GGA-PBEsol gives ordered Ba$_{0.875}$Ca$_{0.125}$O$_2$ (Cm, monoclinic) a volume of 15.8 Å³/atom. r²SCAN predicts that the (01-1) surface of Ag8Zn3Sc4ZrF28 (P1) has a surface energy of 0.43 J/m2.